Simulation summary

According to r2SCAN+rVV10, the reaction O-Ta(NMe2)4* + O3 → O-Ta(NMe2)3(NMeCH2-OOOH)* (oxidant's insertion; following O-H* + Ta(NMe2)5 → O-Ta(NMe2)4* + HNMe2; the grafted Ta is bonded to one O of the surface) on α-cristobalite SiO2(101) terminated by 4.9 non-geminal single silanol groups per nm² (1.63 nm² supercell) (remark: not checked against measurements; a higher saddle may lie on the way; a spin crossing wasn't calculated; one determinant describes ozone poorly) has a relative energy of the transition state (zero = separated reactants) of -1.18 eV and a reverse activation barrier with an intermediate as starting state of 1.44 eV. According to RPBE//r2SCAN+rVV10, the reaction H2O(g) → OH* + H* (dissociative adsorption) at the two atoms of one dimer (bare As and bare As) on InAs(001)-β2(2×4), clean (first-layer dimer, supercell area 2.96 nm²) (remark: r2SCAN+rVV10 missed its lab check on barriers; a higher saddle may lie on the way) has a relative energy of the transition state (zero = separated reactants) of 2.07 eV and a reverse activation barrier E_a(rev) of 0.65 eV. At the rev-vdW-DF2 on r2SCAN+rVV10 geometries level, the reaction Si-O + CH3OH → Si-OCH3 + H-O of one molecule with one Si-O bond in porous methylated silica glass (SiCOH) containing two CH3 groups per three Si (modeled by Si27C18O45H54) (for one representative 1.62 Å Si–O bond, attacked Si coordinated by 3 O and 1 C, leaving O by 2 Si, Si–O–Si angle 150°) (remark: barely checked against measurements; the glass is a bond-switching model; probably about 0.2 eV too low, to judge by coupled cluster on molecules) shows a transition-state energy relative to the gas-phase molecule and pristine glass of 1.22 eV and a barrier to reaction from the molecule's energetically most favourable state beside the bond of 1.61 eV. At the PBE0-D3(BJ) on r2SCAN+rVV10 geometries level, the reaction Si-Si + H2S → Si-SH + H-Si of one molecule with one Si-Si bond in amorphous hydrogenated silicon carbide (a-SiC:H) containing 42 at.% hydrogen (Si40C44H60 model) (one typical site, d(Si–Si) = 2.31 Å, attacked Si coordination 1 H + 2 C + 1 Si, leaving Si coordination 2 C + 2 Si, angles to the bond at the leaving atom 103°, 113°, 114°) (remark: barely checked against measurements; the glass is a bond-switching model; other bonds change too; probably about 0.2 eV too low, to judge by coupled cluster on molecules) shows a transition-state energy relative to the gas-phase molecule and pristine glass of 2.40 eV and a barrier to reaction from the molecule's energetically most favourable state beside the bond of 2.28 eV.